{"formula": "Al₄Sb₃As", "sg": "No. 215", "case": "Cr interstitial (Crᵢ), alloy with ordered site occupancies", "xc": "r2SCAN+rVV10", "Bader charge of the Cr atom (defect charge +2) [e]": 0.80, "Bader charge of the Cr atom (defect charge +1) [e]": 0.66}
{"formula": "SiHCl₃* → SiHCl₂* + Cl* on CoSi₂(111), Si-terminated, 1.8 PF₃ nm⁻² precoverage", "case": "1.12 nm² surface supercell", "xc": "optB88-vdW//rev-vdW-DF2", "remark": "the same calculation in rev-vdW-DF2 missed its lab check on clean surfaces' barriers", "activation barrier from the adsorbed reactant [eV]": 1.24, "reverse activation barrier from the separately adsorbed products [eV]": 1.72, "energy of the transition state relative to the gas-phase reactant [eV]": 0.61, "energy of the transition state less that on the clean surface, both relative to the gas [eV]": 0.00}
{"formula": "Si₃H₈* → SiH₃SiH₂SiH₂* + H* step on PtSi(011) with Si termination, axes b < a < c, and 6.3 Cl per nm² preadsorbed", "case": "1.58 nm² surface supercell", "xc": "optB88-vdW//rev-vdW-DF2", "remark": "the same calculation in rev-vdW-DF2 missed its lab check on clean surfaces' barriers; the surface itself rearranges; it binds differently on the clean surface", "energy of the transition state less that on the clean surface, both relative to the gas [eV]": 0.62}
{"formula": "[Mn(C₃H₂O₄)(OH)(H₂O)₃]⁻(aq)", "case": "trigonal bipyramidal, sextet, ligand bound by 1 carboxyl O; ligand, in any protonation state: malonate", "xc": "B3LYP-D4/C-PCM with no outer waters", "bond length from Mn to the ligand's carboxyl O [Å]": 2.164, "bond length from Mn to hydroxide [Å]": 1.991, "shortest bond length from Mn to water [Å]": 2.179, "longest bond length from Mn to water [Å]": 2.279}
{"formula": "CH₂CCH adsorbed on the Hf/N-terminated HfN(100) surface", "xc": "rev-vdW-DF2", "remark": "this method missed its lab check", "formation energy (against CH4(g) and H2(g)) [eV]": 3.27}
{"formula": "an O vacancy in amorphous InGaZnO4 of low density (5.24 g/cm³)", "case": "mean over 9 sites with 1 In + 1 Ga + 1 Zn around the O site, Fermi level at the conduction band minimum, against ½O2", "xc": "HSE", "remark": "a learned potential made the glass; not checked against measurements", "formation energy (charge +2) [eV]": 3.81}
{"formula": "O interstitial near the amorphous HfO₂/amorphous In₂O₃ interface", "case": "at a depth of 3.0 Å in amorphous HfO₂ from interface 2, bonded to 3 Hf + 1 O for q = 0 and to 3 Hf for q = -2", "xc": "HSE", "remark": "one site in one model; one charge is only metastable; this method missed its lab check", "transition level above valence band of amorphous In2O3 (0/-1) [eV]": 2.21, "transition level below conduction band of amorphous In2O3 (0/-1) [eV]": -0.17, "transition level above valence band of amorphous HfO2 (0/-1) [eV]": 2.23, "transition level below conduction band of amorphous HfO2 (0/-1) [eV]": 3.33}
{"formula": "decomposition of CH₃CCH₂* into CH₂CCH₂* and H* over the Mo/Si-terminated (110) facet of MoSi₂ in its tetragonal phase", "xc": "harmonic transition-state theory on RPBE//rev-vdW-DF2", "log10 of the forward rate constant in s⁻¹ (200 °C)": 10.9, "log10 of the forward rate constant in s⁻¹ (300 °C)": 11.3, "log10 of the forward rate constant in s⁻¹ (400 °C)": 11.6, "log10 of the backward rate constant in s⁻¹ (300 °C, per site at unit coverages)": 10.4}
{"formula": "aqueous oxidation of the Si-H bond of Si(CH3)3-H (a cluster model of hydrogen-rich SiC or SiCO) by peracetic acid", "case": "one-step oxidation pathway at c_etchant = 1 M, model with 3 additional explicit H₂O", "xc": "ωB97M-V/C-PCM//B3LYP-D4", "remark": "this method missed its lab check; probably too high, as this functional overestimates saddles with a long O-O bond", "Gibbs energy of the transition state relative to the separated reactants (Si-O forms, H-O forms, Si-H breaks, O-O breaks and 2 H transfers, 25 °C) [kJ/mol]": 135.4}
{"formula": "bare TiO₂(110) in the rutile structure", "case": "ordered monolayer of C6H6O (R-OH → RO* + H*, R = phenyl, H* on a surface anion), 2.61 molecules per square nanometre, with 1 in the computational cell", "xc": "rev-vdW-DF2", "remark": "this kind of calculation missed its lab check; sensitive to the slab's thickness; such tilts were far too large", "tilt of the tails from the surface normal [degrees]": 55}
{"formula": "Ba/Nb co-substituted Pca2₁ Hf₀.₅Zr₀.₅O₂ (Ba on 6.25% of cation sites, Nb on 12.5% of cation sites)", "case": "no applied stress, one quasirandom Hf₁₃Zr₁₃Nb₄Ba₂O₆₄ supercell, single-domain homogeneous reversal, Pbcm-mediated, O crossing from one side of the cation planes to the other", "xc": "r²SCAN", "remark": "the same calculation in r2SCAN+rVV10 missed its lab check; real films switch at far lower fields", "intrinsic coercive field from the path's steepest slope (forward) [MV/cm]": 12.6, "intrinsic coercive field from the path's steepest slope (backward) [MV/cm]": 15.1}
{"formula": "Cl on O's site in amorphous In-Ga-Zn oxide (In:Ga:Zn = 2:1:2)", "case": "at an O site originally bonded to Ga at 1.82 Å, In at 2.17 Å, In at 2.27 Å, In at 2.31 Å", "xc": "HISS", "remark": "a learned potential made the glass; not checked against measurements; one site in one model", "reaction energy of filling the O vacancy (negative if favourable) (from ½Cl2, charge 0 when empty and +1 when filled, Fermi level at the conduction band minimum) [eV]": -1.61, "reaction energy of filling the O vacancy (negative if favourable) (from ½Cl2, charge +2 when empty and +1 when filled, Fermi level at the conduction band minimum) [eV]": -2.20}
{"formula": "BN", "sg": "F-43m", "case": "Co on B's site, net spin 2 μB at charge 0 and 3 μB at charge -1", "xc": "r²SCAN", "remark": "such barriers missed their lab check, and real ones can be far lower", "Marcus capture barrier (hole capture at charge -1) [eV]": 1.16}
{"formula": "orthorhombic (Pca2_1) ZrO₂(001) ferroelectric capacitor with Au(111) electrodes at zero bias", "case": "8 cation planes thick, fcc Au strained to fit the film, abrupt single-domain model, polarization counted from cubic fluorite, at the interface that the polarization points away from", "xc": "r2SCAN+rVV10", "remark": "not checked against measurements; an electrode reconstructed; the film reconstructed here", "areal density of contacts from the film's O to the electrode's Au [per nm²]": 7.5, "shortest length of contacts from the film's O to the electrode's Au [Å]": 2.11, "mean length of contacts from the film's O to the electrode's Au [Å]": 2.20, "areal density of contacts from the film's Zr to the electrode's Au [per nm²]": 10.0, "shortest length of contacts from the film's Zr to the electrode's Au [Å]": 3.50, "mean length of contacts from the film's Zr to the electrode's Au [Å]": 3.57}
{"formula": "gas-phase protolysis PtH2(MeCp)(CH3) + H2 → PtH3(MeCp) + CH4", "xc": "ωB97M-V//ωB97X-D3(BJ)", "remark": "this method missed its lab check on transition metals' reaction enthalpies", "reaction enthalpy at 298 K [kJ/mol]": -82.5, "Gibbs energy of reaction at 100 °C and 1 bar [kJ/mol]": -91.1, "Gibbs energy of reaction at 200 °C and 1 bar [kJ/mol]": -93.2, "Gibbs energy of reaction at 300 °C and 1 bar [kJ/mol]": -95.0, "Gibbs energy of reaction at 400 °C and 1 bar [kJ/mol]": -96.6}
{"formula": "germanium substituted for aluminum at the (112)[1-10] symmetrical tilt grain boundary in theta-CuAl₂", "case": "Al substitutional site, 3.5 Å off the boundary plane, 1 solute/0.83 nm²", "xc": "r²SCAN", "remark": "not checked against measurements", "segregation energy from a substitutional site in bulk CuAl2 (negative if bound) [eV]": 0.04}
{"formula": "Ge₄Se₃S", "sg": "No. 2", "case": "Mn on the Ge site (Mn(Ge)), ordered alloy, host site 2i (neighbors: 1 × S, 2 × Se, ⟨d⟩ = 2.53 Å)", "xc": "r2SCAN+rVV10", "Bader charge of the Mn atom (defect charge 0) [e]": 1.15}
{"formula": "aqueous cleavage of the Si-O bond of Si(OH)3-OAs(OH)2 (a cluster model of arsenic-doped oxide) by water (helped by NH3)", "case": "with 3 extra explicit water molecules and 1 M etchant, via an associative route", "xc": "ωB97M-V/SMD//B3LYP-D4", "remark": "this method missed its lab check", "Gibbs energy barrier at 25 °C (largest rise from the reactants or any minimum reached first) [kJ/mol]": 63.0, "log10 of the Eyring rate per bond in s⁻¹ (25 °C, 1 mol/L of etchant)": 1.8, "log10 of the second-order Eyring rate constant per bond in L mol⁻¹ s⁻¹ (25 °C, dilute limit)": 1.8}
{"formula": "free-standing (001) slab of antipolar orthorhombic (Pbca) HfO₂ with 6 cation layers", "case": "indexed with a = 10.0 Å, b = 5.2 Å, c = 5.0 Å, clean slab, 2 Hf replaced by Gd in the middle layers, with 1 O vacancy, per 52 Å² cell", "xc": "one-shot HSE06 on r2SCAN+rVV10 orbitals and geometries", "remark": "not checked against measurements; includes a rearrangement of a face", "solution energy (taking up bixbyite Gd2O3 and giving off monoclinic HfO2) [eV per Gd]": 0.336}
{"formula": "Ge/Ce co-substituted Pca2₁ Hf₀.₅Zr₀.₅O₂ (Ge on 3.12% of cation sites, Ce on 3.12% of cation sites)", "case": "σ = 0, Hf₁₅Zr₁₅GeCeO₆₄ SQS (one configuration), lowest path found for P reversal of 32 f.u., no constraint on the path", "xc": "HSE06 on r2SCAN+rVV10 geometries", "calculated band gap (at the transition state) [eV]": 4.11}
{"formula": "[Co(NO₃)(OH)(H₂O)₄]+ in aqueous media", "case": "octahedral, singlet, ligand bound by 1 O; ligand, in any protonation state: nitrate", "xc": "B3LYP-D4/C-PCM with 12 explicit outer waters", "mean bond length from Co to the ligand's O [Å]": 1.943, "mean bond length from Co to hydroxide [Å]": 1.870, "mean bond length from Co to water [Å]": 1.933, "number of hydrogen bonds donated to the outer waters": 8, "number of hydrogen bonds accepted from the outer waters": 4}
{"formula": "orthorhombic (Pca2_1) Hf₀.₅Zr₀.₅O₂(001) ferroelectric capacitor with Mo(111) electrodes at zero bias", "case": "8 cation monolayers, no alloy disorder, single-domain state, abrupt contacts to bcc Mo strained onto the film, P defined relative to centrosymmetric cubic fluorite", "xc": "LDA on r2SCAN+rVV10 geometries", "remark": "the same calculation in HSE06 missed its lab check; the electrode is strained by up to 6.3%; an electrode reconstructed", "electron barrier (interface that the polarization points away from) [eV]": 1.02, "electron barrier (interface that the polarization points toward) [eV]": 2.05, "hole barrier (interface that the polarization points toward) [eV]": 1.96}
{"formula": "reaction HfI₄* + SiI₃* → HfI₃* + SiI₄* on Si-terminated HfSi(210) (axes b < c < a)", "xc": "harmonic transition-state theory on rev-vdW-DF2", "remark": "this method missed its lab check on barriers; an adsorbate has partly split; close to its periodic image, so may depend on the cell's size; the barrier may be too low, as DFT didn't follow the whole path; a much lower path may exist", "log10 of the forward rate constant in s⁻¹ (200 °C, per site at unit coverages)": -2.2, "log10 of the forward rate constant in s⁻¹ (300 °C, per site at unit coverages)": 0.3, "log10 of the forward rate constant in s⁻¹ (400 °C, per site at unit coverages)": 2.0}
{"formula": "Ba/Ta co-substituted Pca2₁ Hf₀.₅Zr₀.₅O₂ (Ba on 3.12% of cation sites, Ta on 6.25% of cation sites)", "case": "stress-free, one Zr₁₅Hf₁₄Ta₂BaO₆₄ SQS, monodomain, 1 = long axis, 3 = polarization direction with fluorite as the nonpolar reference", "xc": "r2SCAN+rVV10", "remark": "not checked against measurements", "elastic constant C44 [GPa]": 88, "elastic constant C55 [GPa]": 89, "elastic constant C66 [GPa]": 125}